{"compound": "monoclinic Y6As5S", "space_group": "C2/m", "system": "neutral S(i) center, 36-atom host supercell", "method": "rMS-RPBEl", "density of electronic states g(E) within roughly 0.4 eV on either side of the Fermi level [states/eV per atom]": 0.137}
{"compound": "Rh4SiP", "space_group": "R-3m", "system": "Se substituting for P, 1 in 4", "method": "optB86b-vdW", "density of electronic states g(E) within roughly 0.4 eV on either side of the Fermi level [states/eV per atom]": 0.515}
{"compound": "211 MAX phase Ta2AlC", "system": "Re(Al) center, sublattice concentration 1/8", "method": "MN15-L", "density of electronic states g(E) within roughly 0.4 eV on either side of the Fermi level [states/eV per atom]": 0.364}
{"compound": "Nb4InC2P", "space_group": "P-6m2", "system": "As substituting for P, 1 in 4", "method": "rev-vdW-DF2", "density of electronic states g(E) within roughly 0.4 eV on either side of the Fermi level [states/eV per atom]": 0.413}
{"compound": "GeSi3C", "space_group": "R3m", "system": "Al substituting for Si (site 3 of 6), 1 in 18", "method": "DFT-LDA", "density of electronic states g(E) within roughly 0.4 eV on either side of the Fermi level [states/eV per atom]": 0.132}
{"compound": "tetragonal Ni8In2P", "space_group": "P4/mmm", "system": "Sb(P) center, sublattice concentration 1/4", "method": "r²SCAN", "density of electronic states g(E) within roughly 0.4 eV on either side of the Fermi level [states/eV per atom]": 0.819}
{"compound": "CaRuBN", "space_group": "P4/nmm", "system": "P substituting for N, 1 in 8", "method": "HSE", "density of electronic states g(E) within roughly 0.4 eV on either side of the Fermi level [states/eV per atom]": 0.245}
{"compound": "AgCd2GaO4", "space_group": "I-42m", "system": "N substituting for O, 1 in 16", "method": "r²SCAN", "density of electronic states g(E) within roughly 0.4 eV on either side of the Fermi level [states/eV per atom]": 0.281}
{"compound": "orthorhombic ordered W0.5Mo0.5Ru2Ir", "space_group": "Amm2", "system": "neutral V(Ru) center (site 2 of 3), 32-atom host supercell", "method": "r²SCAN+rVV10+SOC", "density of electronic states g(E) within roughly 0.4 eV on either side of the Fermi level [states/eV per atom]": 0.694}
{"compound": "Ca2InBiN", "space_group": "P4/mmm", "method": "HSE", "density of electronic states g(E) within roughly 0.4 eV on either side of the Fermi level [states/eV per atom]": 0.168}
{"compound": "Pd3NiSiGe3", "space_group": "Pm", "method": "optB88-vdW", "density of electronic states g(E) within roughly 0.4 eV on either side of the Fermi level [states/eV per atom]": 0.314}
{"compound": "tetragonal Y3Zn2Ga", "space_group": "P4/mmm", "method": "GGA-PBEsol", "density of electronic states g(E) within roughly 0.4 eV on either side of the Fermi level [states/eV per atom]": 0.785}
{"compound": "orthorhombic V2MoB4", "space_group": "Immm", "system": "Ga(B) center (9-fold site), sublattice concentration 1/20", "method": "SG4", "density of electronic states g(E) within roughly 0.4 eV on either side of the Fermi level [states/eV per atom]": 0.433}
{"compound": "hexagonal Zr5Ga4", "space_group": "P63/mcm", "system": "Ge(Ga) center (8-fold site), sublattice concentration 1/16", "method": "HSE", "density of electronic states g(E) within roughly 0.4 eV on either side of the Fermi level [states/eV per atom]": 0.666}
{"compound": "tetragonal BaCaMgAu2", "space_group": "I-4m2", "system": "Ag(Mg) center, sublattice concentration 1/5", "method": "vdW-DF2", "density of electronic states g(E) within roughly 0.4 eV on either side of the Fermi level [states/eV per atom]": 0.594}
{"compound": "Nb4AlC3 MAX phase", "system": "Co(Al) center, Co doping level: 25%", "method": "TASK", "density of electronic states g(E) within roughly 0.4 eV on either side of the Fermi level [states/eV per atom]": 0.353, "DOS spin polarization near EF [%]": -5.64, "total spin magnetic moment of the cell [Bohr magnetons]": 1.448, "maximum local spin moment [Bohr magnetons]": 1.735}
{"compound": "Rh5In7", "space_group": "I4mm", "method": "GGA-PBEsol", "density of electronic states g(E) within roughly 0.4 eV on either side of the Fermi level [states/eV per atom]": 0.593}
{"compound": "tetragonal Ta2Si", "space_group": "I4/mcm", "system": "Mg(Si) center, Mg doping level: 25%", "method": "DFT-LDA", "density of electronic states g(E) within roughly 0.4 eV on either side of the Fermi level [states/eV per atom]": 0.639}
{"compound": "D022 NbPd3", "method": "DFT-LDA", "density of electronic states g(E) within roughly 0.4 eV on either side of the Fermi level [states/eV per atom]": 0.515}
{"compound": "hexagonal Mo2AlN", "space_group": "P63/mmc", "method": "r²SCAN", "density of electronic states g(E) within roughly 0.4 eV on either side of the Fermi level [states/eV per atom]": 0.603}
{"compound": "trigonal NiSiP2", "space_group": "P3m1", "method": "r²SCAN", "density of electronic states g(E) within roughly 0.4 eV on either side of the Fermi level [states/eV per atom]": 0.359}
{"compound": "1T-VS2", "method": "rVV10", "density of electronic states g(E) within roughly 0.4 eV on either side of the Fermi level [states/eV per atom]": 0.622, "DOS spin polarization near EF [%]": 12.36, "maximum local spin moment [Bohr magnetons]": 0.596}
{"compound": "MnNiZn6", "space_group": "P4/mmm", "method": "OFR2", "density of electronic states g(E) within roughly 0.4 eV on either side of the Fermi level [states/eV per atom]": 0.358, "DOS spin polarization near EF [%]": -6.41, "maximum local spin moment [Bohr magnetons]": 3.091}
{"compound": "Y5Se5S2", "space_group": "C2/m", "system": "Te substituting for S, 1 in 6", "method": "r²SCAN", "density of electronic states g(E) within roughly 0.4 eV on either side of the Fermi level [states/eV per atom]": 0.192}
{"compound": "tetragonal TaPt8", "space_group": "I4/mmm", "method": "r²SCAN", "density of electronic states g(E) within roughly 0.4 eV on either side of the Fermi level [states/eV per atom]": 0.767}
{"compound": "tetragonal TaTi4C5", "space_group": "I4/m", "system": "neutral V(C) center (next to 1 Ta and 5 Ti), 30-atom host supercell", "method": "GGA-PBEsol", "density of electronic states g(E) within roughly 0.4 eV on either side of the Fermi level [states/eV per atom]": 0.222}
{"compound": "1T-PdTe2", "method": "HISS", "density of electronic states g(E) within roughly 0.4 eV on either side of the Fermi level [states/eV per atom]": 0.370}
{"compound": "trigonal PdNiCuIn2", "space_group": "P3m1", "method": "r²SCAN+rVV10", "density of electronic states g(E) within roughly 0.4 eV on either side of the Fermi level [states/eV per atom]": 0.447}
{"compound": "ScPd14Au", "space_group": "P4/mmm", "system": "neutral Pd vacancy (site 3 of 5), 32-atom cell", "method": "GGA-PBEsol", "density of electronic states g(E) within roughly 0.4 eV on either side of the Fermi level [states/eV per atom]": 1.326}
{"compound": "cubic Nb", "space_group": "Im-3m", "method": "r²SCAN", "density of electronic states g(E) within roughly 0.4 eV on either side of the Fermi level [states/eV per atom]": 1.401}
{"compound": "tetragonal MnPt12In3", "space_group": "P4/mmm", "system": "Mg(In) center (site 1 of 2), sublattice concentration 1/6", "method": "r²SCAN", "density of electronic states g(E) within roughly 0.4 eV on either side of the Fermi level [states/eV per atom]": 0.680, "DOS spin polarization near EF [%]": 8.17, "total spin magnetic moment of the cell [Bohr magnetons]": 8.83, "maximum local spin moment [Bohr magnetons]": 4.131}
{"compound": "Sc3AlO", "space_group": "Pm-3m", "system": "Ga substituting for Al, 1 in 8", "method": "optB88-vdW", "density of electronic states g(E) within roughly 0.4 eV on either side of the Fermi level [states/eV per atom]": 0.669}